Li₅CuAs₂ (lithium copper arsenide) (No. 59)
functional: r²SCAN+rVV10
ΔEf: -0.68 eV atom⁻¹

Ga2SiF6 (Fm-3m)
functional: the Bethe-Salpeter equation (on r²SCAN's bands)
lowest singlet exciton binding energy from the Bethe–Salpeter equation: 0.844 eV
E(first bright exciton) − E(S1): 0.000 meV
total oscillator strength f_tot of the first bright exciton: 13.49 per nm³
oscillator strength of the first bright exciton along its strongest polarization direction: 13.5 per nm³
exciton singlet–triplet splitting: 1541.7 meV

CaBe₂(BO₃)₂ (No. 2)
functional: r2SCAN meta-GGA
atomic volume: 9.5 Å3/atom

Mg3Au2Bi (P4/mmm)
functional: DFT (PBEsol)
ρel-ph (T = 300 K, lowest-resistivity direction): 9.67 uOhm cm
ratio of the resistivity along the least conductive direction to that along the most conductive: 1.75
phonon contribution to the electrical resistivity at 77 K (Ziman formula): 2.57 uOhm cm
relative temperature coefficient of the electron-phonon resistivity, d(ln ρ)/dT, at room temperature: 0.34 % per K
electron mean free time in the Drude model at room temperature: 7.4 fs
PBEsol plasma energy: 7.64 eV